{"compound": "Na2CaZrO4", "space_group": "P1", "method": "an optimally tuned hybrid (PBE-based, with a spin-orbit correction)", "computed direct–fundamental bandgap difference (optimally tuned hybrid functional) [eV]": 0.04}
{"compound": "tetragonal TcW3Ti2", "space_group": "P4/mmm, tetragonal", "method": "DFT (PBEsol)", "E_f [eV/atom]": -0.20}